formula & system & method & remark & quadrupole coupling C_Q of ⁷¹Ga [MHz] & field-gradient asymmetry η \\
\hline
amorphous InGaZnO$_4$ with a low mass density of 5.24 g cm⁻³ & Ga atom (with a share of the trapped electrons; neighbours O at 1.86, 1.87 and 1.91 Å; nearest metal In at 2.64 Å; 2.85 Å from the defect) at interstitial H (charge -1; as a hydroxyl; nearest metals Zn at 2.7 Å, In at 2.8 Å, Ga at 2.8 Å, In at 3.0 Å and Zn at 3.1 Å) & r2SCAN & such values missed their lab check; a learned potential made the glass; metals trap two of the electrons, and in HSE06 such forms are almost never as stable as charge +1; includes a lasting rearrangement of the glass; the sign means little, as η is near 1 & 15.8 & 0.89 \\